Calculated properties

Crystal & Case & Method & Remark & Result \\
\hline
reaction MoCl* + H* → Mo* + HCl* on Mo(321) & - & harmonic transition-state theory on r2SCAN+rVV10//rev-vdW-DF2 & the same calculation in rev-vdW-DF2 missed its lab check on barriers; probably too high; only an estimate, as no saddle converged & log10 k_fwd (s⁻¹ per site, unit coverages) at 200 °C -17.4; log10 k_fwd (s⁻¹ per site, unit coverages) at 300 °C -11.8; log10 k_fwd (s⁻¹ per site, unit coverages) at 400 °C -7.8 \\
the reaction Ru(EtCp)(dmpd)* → Ru(dmpd)* + (EtCp)* on Ru(0001) precovered with 10.1 H per nm² & 1.59 nm² cell, dmpd: 2,4-dimethylpentadienyl & harmonic transition-state theory on r2SCAN+rVV10//rev-vdW-DF2 & the same calculation in rev-vdW-DF2 missed its lab check on clean surfaces' barriers; the layer rearranges into a higher form than its reference, and a lower one may exist; the search may have missed a lower arrangement of the layer; DFT didn't follow the whole path; the saddle is mainly another motion than the bond's breaking; may be too fast, as any rise to the separated fragments isn't counted & log10 of the forward rate constant in s⁻¹ at 200 °C -3.0; log10 of the forward rate constant in s⁻¹ at 300 °C -0.2; log10 of the forward rate constant in s⁻¹ at 400 °C 1.7 \\
H-transfer step from adsorbed BHF to the Rh(211) surface, BHF* → BF* + H* & - & harmonic transition-state theory on r2SCAN+rVV10//rev-vdW-DF2 & the same calculation in rev-vdW-DF2 missed its lab check on barriers; the saddle is mainly another motion than the bond's breaking; the slab's lower magnetic state isn't used & log10 of the forward rate constant in s⁻¹ at 200 °C 12.4; log10 of the forward rate constant in s⁻¹ at 300 °C 12.5; log10 of the forward rate constant in s⁻¹ at 400 °C 12.5; log₁₀(k_−1/s⁻¹), reverse step, per site with θ = 1 for each reacting adsorbate, T = 300 °C -2.3 \\
H-transfer step from adsorbed CF₃C(O)CCOH to the Ir(211) surface, CF₃C(O)CCOH* → CF₃C(O)CCO* + H* & - & harmonic transition-state theory on RPBE//rev-vdW-DF2 & - & log10 of the forward rate constant in s⁻¹ at 200 °C 8.1; log10 of the forward rate constant in s⁻¹ at 300 °C 9.0; log10 of the forward rate constant in s⁻¹ at 400 °C 9.7; log₁₀(k_−1/s⁻¹), reverse step, per site with θ = 1 for each reacting adsorbate, T = 300 °C 2.8; log10 of the reaction probability per gas-surface collision at 300 °C 0.0 \\